DFT results

r2SCAN+rVV10 run on amorphous SiBCN with 8% H (modelled as Si28B24N54C8H10), reaction B-N + CH3OH → B-OCH3 + H-N of one molecule with one B-N bond, at one 1.43 Å bond picked as typical, with the attacked B bonded to 2 N and 1 C, and the leaving N to 2 B and 1 Si at angles of 107° and 120° to the bond, in the product (remark: the glass is a bond-switching model; other bonds change too; the attacked bond doesn't fully break) finished: B(attacked)–N(leaving) distance = 1.68 Å, interatomic distance from the attacked B center to the O of the reacting molecule = 1.56 Å, separation between the incoming molecule's O and the transferred H = 2.28 Å, distance of the transferred hydrogen atom from the leaving nitrogen atom = 1.02 Å